DFT results

Formula  Symmetry  Functional  Result
MnTi2(PO4)3  R-3c  HSE06  sizes of the largest moments within atomic spheres (Mn) 4.37 μB; sizes of the largest moments within atomic spheres (Ti) 0.36 μB
NiPTe  Pbcn  r²SCAN+rVV10  resistivity times mean free path along worst axis 53.4 ×10⁻¹⁶ Ω m²
BaNi5Sb3  Cmcm, #63  r2SCAN  states at the Fermi level per eV per atom of its element (Ba 5d) 0.37; states at the Fermi level per eV per atom of its element (Ni 3d) 0.63; states at the Fermi level per eV per atom of its element (Sb 5s) 0.036; states at the Fermi level per eV per atom of its element (Sb 5p) 0.33
Sc2TiTe4  C2/m, #12  r²SCAN+rVV10  energy above hull 0.0 meV/atom; cohesive energy 4.61 eV/atom; density 5.58 g/cm³; formation energy with spin-orbit coupling -1.260 eV/atom
Sc3Co8Ga  R3m, #160  r2SCAN  electrons per atom (filled shells, Sc 3d) 2.0; band centre from the Fermi level (filled shells, Sc 3d) -2.31 eV; electrons per atom (filled shells, Co 3d) 7.8; band centre from the Fermi level (filled shells, Co 3d) -2.67 eV; electrons per atom (filled shells, Ga 4s) 1.3; band centre from the Fermi level (filled shells, Ga 4s) -7.18 eV
TiRhSi2  Pnma, #62  r2SCAN  electrons per atom (filled shells, Ti 3d) 3.0; band centre from the Fermi level (filled shells, Ti 3d) -2.34 eV; electrons per atom (filled shells, Rh 4d) 8.4; band centre from the Fermi level (filled shells, Rh 4d) -4.13 eV; electrons per atom (filled shells, Si 3p) 2.8; band centre from the Fermi level (filled shells, Si 3p) -4.89 eV
LaMg6Ni6  Immm, #71  r2SCAN  colour CIELAB (L*) 80; colour CIELAB (a*) 5; colour CIELAB (b*) 7; colour CIELAB (C*) 9
LiInAs2O7  C2, #5  r²SCAN shifted to the HSE06 gap  onset of direct absorption at 1 per μm 4.99 eV; computed onset above band gap 0.22 eV; onset of direct absorption at 10 per μm 6.00 eV; direct absorption at 589 nm 0.00 per μm; efficiency of an ideal solar cell 0.5 μm thick by direct absorption 0.0 %